Computed values

HfZrO₄ (space group P2₁), Na replacing Hf, alloy with ordered site occupancies; HSE06 (remark: this charge state isn't settled); shortest Na–O bond length, q = -3 2.19 Å; Na dopant offset from the lattice site at q = -3 0.06 Å